Computed values

At the r2SCAN level, bcc Mo Σ5 (310)[001] symmetrical tilt grain boundary with Cu impurity (preferred interstitial site, areal solute density 1/0.78 nm⁻²) (remark: this method missed its lab check) shows a segregation energy from a substitutional site in bulk Mo (negative if bound) of -0.01 eV.